Computed values

Compound & Space group & Functional & Result \\
\hline
NbPd$_8$Cu$_2$ & #12 & r²SCAN & unscreened free-carrier plasma energy ħω_p 3.18 eV; minimum Drude plasma frequency over polarization directions 2.79 eV; lowest bulk plasmon energy 8.46 eV; plasmonic FOM (−Re ε/Im ε) at 633 nm 0.41; opaque-surface solar absorptance α$_{sol}$ 32 %; visible light transmittance of a 10 nm film 16 % \\
ZnGa2AlAs4 & I-42m & r²SCAN & unscreened free-carrier plasma energy ħω_p 3.58 eV; lowest bulk plasmon energy 15.93 eV; opaque-surface solar absorptance α$_{sol}$ 66 %; visible light transmittance of a 10 nm film 78 %; hyperbolic bandwidth 0.00 eV; mean ε2 over 800–2500 nm (interband only, no Drude term) 6.0 \\
YZrAu$_2$ & #38 & r²SCAN & unscreened free-carrier plasma energy ħω_p 3.28 eV; minimum Drude plasma frequency over polarization directions 2.09 eV; lowest bulk plasmon energy 13.23 eV; plasmonic FOM (−Re ε/Im ε) at 633 nm 0.18; opaque-surface solar absorptance α$_{sol}$ 43 %; visible light transmittance of a 10 nm film 30 % \\
Ca2Rh5ZnB2 & P4/mbm, tetragonal & r²SCAN & unscreened free-carrier plasma energy ħω_p 4.17 eV; minimum Drude plasma frequency over polarization directions 3.05 eV; lowest bulk plasmon energy 13.10 eV; plasmonic FOM (−Re ε/Im ε) at 633 nm 0.11; opaque-surface solar absorptance α$_{sol}$ 43 %; visible light transmittance of a 10 nm film 32 % \\